| Crystal | Space group | Case | Theory | Result |
|---|---|---|---|---|
| MoInZn2 | P4/mmm | - | r²SCAN+SOC | density of states N(E) averaged over approximately EF ± 0.2 eV 0.564 states/eV per atom |
| La2Ni4AsPN2 | No. 38 | - | r2SCAN meta-GGA | density of states N(E) averaged over approximately EF ± 0.4 eV 0.635 states/eV per atom; highest Γ-point phonon frequency of the simulation cell 497.9 1/cm; alloy formation enthalpy from the Cmcm parent compounds LaNi2AsN and LaNi2PN -0.607 meV atom⁻¹ |
| GaAlB2N4 | No. 38 | -2.25% biaxial strain in the (001) plane, other dimensions held | DD-r²SCANH | theoretical electronic band gap 5.0 eV |
| TiPdCuIn | No. 216 | - | DFT (PBEsol) | atomic volume 15 Å^3/atom |